Computed values

A two-dimensional (2D) nanosheet of CdSiS3 in P3m1, No. 156 (1-layer-thick film) was studied in LDA (remark: doubtful: it includes the strain energy of another functional's geometry), where its cleaving energy equals 0.25 J/m^2.
Within PBE+D3(BJ), a two-dimensional (2D) nanosheet of In6Se3Te2S in Cm, No. 8 (2-layer stack) is found to have a cleaving energy of 0.31 J/m^2.
A two-dimensional (2D) nanosheet of ZrSeS2 in Pm, No. 6 (2-layer stack) was studied in PET-OMAD-S+D3(BJ) (machine-learned potential), where its cleaving energy equals 0.59 J/m^2.
Within LDA, a sheet of Janus SnSSe in P3m1 (3 layers) is found to have a cleaving energy of 0.20 J/m^2.
A two-dimensional (2D) nanosheet of anhydrous lithium hydroxide (LiOH) in P4/nmm, No. 129 (2-layer stack) was studied in PBEsol+D3(BJ), where its cleaving energy equals 0.57 J/m^2.
A two-dimensional (2D) nanosheet of tin(II) oxide (SnO) in Pmn21, No. 31 (3-layer stack) was studied in PET-MAD-S 1.6+D3(BJ) (machine-learned potential), where its cleaving energy equals 0.35 J/m^2.
Within PBE+D3(BJ), a sheet of CuSnO2 in P4mm (1 layer) is found to have a cleaving energy of 0.36 J/m^2.
Within PBE+D3(BJ), a two-dimensional (2D) nanosheet of ZrSnSSe3 in Cm, No. 8 (1-layer-thick film) is found to have a cleaving energy of 0.37 J/m^2.
Within MACE-MPA-0+D3(BJ) (machine-learned potential), a two-dimensional (2D) nanosheet of W2MoS5Se in Cm, No. 8 (2-layer stack) is found to have a cleaving energy of 0.52 J/m^2.
A two-dimensional (2D) nanosheet of yttrium monochloride (YCl) in R-3m, No. 166 (2-layer stack) was studied in PBE+D3(BJ), where its cleaving energy equals 0.24 J/m^2.
A two-dimensional (2D) nanosheet of HfZrNbTe6 in Cm, No. 8 (2-layer stack) was studied in r2SCAN+rVV10, where its cleaving energy equals 0.37 J/m^2.
Within LDA, a sheet of In2SeS in C2/m (2 layers) is found to have a cleaving energy of 0.52 J/m^2.
A two-dimensional (2D) nanosheet of Sb2SeTe2 in R3m, No. 160 (3-layer stack) was studied in r2SCAN+D3(BJ), where its cleaving energy equals 0.39 J/m^2.
Within r2SCAN+D4, a two-dimensional (2D) nanosheet of BiSbTe3 in P2/m, No. 10 (2-layer stack) (remark: doubtful: it includes the strain energy of another functional's geometry) is found to have a cleaving energy of 0.18 J/m^2.
A two-dimensional (2D) nanosheet of ordered Hf0.5Zr0.5PCl in Pm, No. 6 (2-layer stack) was studied in PET-OMat-S+D3(BJ) (machine-learned potential), where its cleaving energy equals 0.40 J/m^2.
A sheet of Sc2Te3 in R-3m (3 layers) was studied in LDA, where its cleaving energy equals 0.24 J/m^2.